Task: estimate the HSE06 ΔSCF on r2SCAN+rVV10 geometries result for a C atom (bonded to 3 H and C; one of 3 alike) of intact adsorbed tBuOH on a-HfO2 (6.7 OH/nm²) (surface coverage 0.84 nm⁻²) (remark: not checked against measurements; one small patch, and a learned potential made the glass).
Answer: core-level C 1s binding-energy shift (relative to C bonded to 3 H and C in gaseous tBuOH) -0.69 eV

Q: What does r2SCAN ΔSCF on r2SCAN+rVV10 geometries give for a C atom (in C10H26MoN3O; bonded to 3 H and N; one of 2 alike) of the adsorbed product of the step O-Mo(NtBu)2(NMe2)* + H2O → O-Mo(NtBu)(NHtBu)(NMe2)(OH)* (earlier: Mo(NtBu)2(NMe2)2 binds at O-H and loses NMe2 as HNMe2) on α-cristobalite SiO2(101) surface with 4.9 single silanol groups per nm² (surface coverage 0.61 nm⁻²) (remark: not checked against measurements; the product may have lower forms)?
A: The core-level C 1s binding-energy shift (relative to C bonded to 3 H and N in gaseous Mo(NtBu)2(NMe2)2) is 0.40 eV, the initial-state part of the C 1s shift (relative to C bonded to 3 H and N in gaseous Mo(NtBu)2(NMe2)2) is 0.99 eV and the final-state (screening) part of the C 1s shift (relative to C bonded to 3 H and N in gaseous Mo(NtBu)2(NMe2)2) is -0.59 eV.